First-principles data

A Ga atom (neighbours O at 1.81, 1.84, 1.84 and 1.91 Å; nearest metal In at 2.93 Å; 2.99 Å from the defect) at interstitial H (charge 0; as H on metal; nearest metals Zn at 1.8 Å, Zn at 2.7 Å, Ga at 3.0 Å, Ga at 3.3 Å and Ga at 3.3 Å) in amorphous form of InGaZnO$_{4}$ was studied in r2SCAN (remark: a learned potential made the glass; this form is never the stable one in HSE06), where its s-orbital spin population in the atom's PAW sphere equals -0.001 electrons, its p-electron spin moment of the atom within its PAW sphere equals -0.002 electrons and its spin-up minus spin-down d occupation in the atom's PAW sphere equals 0.000 electrons.